{"compound": "Hf₂Ge", "space_group": "I4/mcm, no. 140", "system": "-1.5% uniaxial strain parallel to [110]", "method": "PBEsol", "remark": "doubtful", "density of states within about 0.2 eV of the Fermi energy [states/eV per atom]": 0.403}
{"compound": "V₅Tl", "space_group": "Cmmm, no. 65", "method": "PBEsol", "bulk modulus [GPa]": 174}
{"compound": "VCrPt₆", "space_group": "P4/mmm, no. 123", "system": "(001) in-plane biaxial strain of -0.75%", "method": "BEEF-vdW", "magnetic moment [Bohr magnetons per atom]": 0.5}
{"compound": "Zr4HfSiN2", "space_group": "P-6m2", "system": "on the lattice of Ti4HfSiN2", "method": "SevenNet-0 (machine-learned potential)", "elastic constant C44 [GPa]": 46.30, "ν_VRH": 0.439, "longitudinal sound speed in the polycrystalline material [km s⁻¹]": 5.511, "transverse sound velocity v_t of the polycrystalline aggregate [km s⁻¹]": 1.815, "elastic-constant Debye temperature T_D [K]": 254.4}
{"compound": "Ag3AuHg2O8", "space_group": "P-1", "system": "+1% uniaxial strain along [100]", "method": "r2SCAN", "volume per atom [Å^3/atom]": 13}
{"compound": "CsLiTlBi", "space_group": "R3m, no. 160", "method": "MACE-MPA-0 (machine-learned potential)", "elastic constant C44 [GPa]": 7.57, "ν_VRH": 0.294, "longitudinal sound speed in the polycrystalline material [km s⁻¹]": 2.048, "transverse sound velocity v_t of the polycrystalline aggregate [km s⁻¹]": 1.107, "elastic-constant Debye temperature T_D [K]": 108.6}
{"compound": "tin ditelluride (SnTe₂)", "space_group": "Pa3̄, no. 205", "method": "r2SCAN", "bulk modulus [GPa]": 32}
{"compound": "Cd₂Be₂SeTe₃", "space_group": "P3m1, no. 156", "method": "r2SCAN", "hole conductivity effective mass (directional harmonic mean) [m₀]": 0.337, "G_H [GPa]": 18.45, "isotropic Young's modulus in the Voigt–Reuss–Hill (VRH) scheme [GPa]": 49.06, "elastic constant C11 [GPa]": 64.41, "elastic constant C12 [GPa]": 37.45}
{"compound": "ZrMoSi", "space_group": "Pnma, no. 62", "method": "PET-OMat-S (machine-learned potential)", "volume per atom [Å^3/atom]": 17}
{"compound": "CaAg2Se2", "space_group": "P-3m1", "method": "PBEsol+D3(BJ)", "electron effective mass m* [m₀]": 0.09}
{"compound": "NaBa2O6At", "space_group": "Fm-3m", "system": "-2.4% uniaxial strain along [001]", "method": "r2SCAN", "ΔE vs. the undeformed cell [meV atom⁻¹]": 4.249, "longitudinal stress in uniaxial tension (+) or compression (−) [GPa]": -3.638}
{"compound": "Cs₂Li₂HfS₄", "space_group": "C222, no. 21", "method": "HSE06", "ΔH_f [eV atom⁻¹]": -1.6}
{"compound": "molybdenum ditelluride (MoTe₂)", "system": "two-dimensional crystal, biaxial in-plane strain ε = +3.2%", "method": "LDA", "remark": "doubtful: the average over energy may be far from the value at the Fermi level itself, and can even change the other way", "density of states within about 0.2 eV of the Fermi energy [states/eV per atom]": 0.262}
{"compound": "C₄H₁₂Br₄FeP", "space_group": "F4̄3m, no. 216", "system": "(001) in-plane biaxial strain of +1%", "method": "TASK", "magnetic moment [Bohr magnetons per atom]": 0.2}
{"compound": "Cd2Hg3Se2TeS2", "space_group": "Pm", "system": "at 4.5 GPa", "method": "HSE06", "calculated band gap E_g [eV]": 0.6}
{"compound": "Hg₅MgSe₅Te", "space_group": "Pmm2, no. 25", "method": "GAM", "volume per atom [Å^3/atom]": 33}
{"compound": "vanadium disulfide (VS₂)", "space_group": "R3m, no. 160", "system": "keeping the TaS₂ lattice", "method": "rev-vdW-DF2", "mean nearest-neighbour distance [Å]": 2.396, "mean distance d_avg of the 6 nearest atoms from the V site [Å]": 2.397}
{"compound": "Ta₂V₃N₅", "space_group": "P6̄m2, no. 187", "method": "PBEsol", "ΔH_f [eV atom⁻¹]": -1.3}
{"compound": "CdHg₃S₂Te₂", "space_group": "R3m, no. 160", "system": "+2% uniaxial strain parallel to [11̄00]", "method": "r2SCAN", "ΔE vs. the undeformed cell [meV atom⁻¹]": 1.281, "longitudinal stress in uniaxial tension (+) or compression (−) [GPa]": 0.764}
{"compound": "Cd₂Hg₂SSe₃", "space_group": "P3m1, no. 156", "method": "PBEsol", "calculated density [g/cm^3]": 6.692, "mean nearest-neighbour distance [Å]": 2.608, "lattice constant a [Å]": 4.281, "c-axis lattice parameter [Å]": 13.99, "mean distance d_avg of the 4 nearest atoms from the Hg site [Å]": 2.634}
{"compound": "Zr₄Ti₂BSb₂", "space_group": "Amm2, no. 38", "method": "mBEEF", "density of states within about 0.2 eV of the Fermi energy [states/eV per atom]": 0.373}
{"compound": "PbBeZn₂S₄", "space_group": "P3m1, no. 156", "method": "PBEsol", "ΔH_f [eV atom⁻¹]": -0.7}
{"compound": "Pd₈In₂SnPbSb₄", "space_group": "Cmmm, no. 65", "method": "r2SCAN", "volume per atom [Å^3/atom]": 21}
{"compound": "In₄PAsSb₂", "space_group": "Aem2, no. 39", "method": "PET-OMAD-S (machine-learned potential)", "longitudinal sound speed in the polycrystalline material [km s⁻¹]": 3.741, "transverse sound velocity v_t of the polycrystalline aggregate [km s⁻¹]": 1.980, "elastic-constant Debye temperature T_D [K]": 211.1}
{"compound": "Pd₃In₂", "space_group": "P3̄m1, no. 164", "method": "RPA@r2SCAN", "remark": "doubtful: it includes the strain energy of another functional's geometry", "ΔH_f [eV atom⁻¹]": -0.4}
{"compound": "villiaumite (sodium fluoride)", "system": "(001) in-plane biaxial strain of +0.8%", "method": "PBEsol", "electron effective mass m* [m₀]": 0.56}
{"compound": "Ta2AlC", "space_group": "P63/mmc", "system": "at 15 GPa", "method": "HSEsol", "calculated band gap E_g [eV]": 0.0, "experimental value": "Ta2AlC (211 MAX phase, P63/mmc) at ambient pressure: band gap 0 eV (a metal, no gap)"}
{"compound": "6R-tantalum diselenide", "system": "+1% [112̄0] uniaxial strain, lateral dimensions fixed", "method": "HSE06+D3(BJ)", "density of states within about 0.2 eV of the Fermi energy [states/eV per atom]": 0.440, "ΔE vs. the undeformed cell [meV atom⁻¹]": 1.102, "longitudinal stress in uniaxial tension (+) or compression (−) [GPa]": 1.803}
{"compound": "LaMnAl₆", "space_group": "P4/mmm, no. 123", "method": "HSE06", "remark": "doubtful", "G_H [GPa]": 39.86, "isotropic Young's modulus in the Voigt–Reuss–Hill (VRH) scheme [GPa]": 100.8, "elastic constant C11 [GPa]": 131.4, "elastic constant C12 [GPa]": 27.01, "elastic constant C13 [GPa]": 54.17, "elastic constant C33 [GPa]": 107.5}
{"compound": "Al₄SiGeS₁₀", "space_group": "P1, no. 1", "method": "HSE06", "calculated band gap E_g [eV]": 3.2}
{"compound": "V₆CrGe", "space_group": "Pm3̄, no. 200", "system": "+2.4% uniaxial strain parallel to [001]", "method": "SCAN", "volume per atom [Å^3/atom]": 13}
{"compound": "Sc3In", "space_group": "Pm-3m", "method": "optPBE-vdW", "density of states within about 0.2 eV of the Fermi energy [states/eV per atom]": 1.915, "mean magnitude of the group velocity on the Fermi surface [10⁵ m/s]": 1.696, "G_H [GPa]": 32.06, "isotropic Young's modulus in the Voigt–Reuss–Hill (VRH) scheme [GPa]": 82.02, "elastic constant C11 [GPa]": 94.51, "elastic constant C12 [GPa]": 45.56}